Task: estimate the GGA-PBEsol result for random substitution of ruthenium by platinum in RuAl [Pm-3m, No. 221] (24% of Ru sites, equivalent to 11.8 per 100 total lattice sites).
Answer: DOS at E<sub>F</sub> 0.53 states/(eV atom)